Computed values

PySCF (B3LYP, small basis) predicts that HF/trifluoroacetic acid at 120 °C and 1000 Pa (remark: the pressure is the additive's, beside 1,000 Pa of HF) has a helper-assisted transition-state energy on nitride of -0.44 eV, a fraction of the nitride etch rate due to the additive of 0.98, a saddle point energy for additive-assisted oxide etching of 0.11 eV and a decimal logarithm of the selectivity in favour of nitride of 6.10.

B3LYP-D3(BJ) gives HF with O=C(O)C(Cl)(Cl)Cl, 250 °C, 6000 Pa (remark: the pressure is the additive's, beside 1,000 Pa of HF) a helper-assisted transition-state energy on nitride of -0.45 eV and a saddle point energy for additive-assisted oxide etching of 0.22 eV.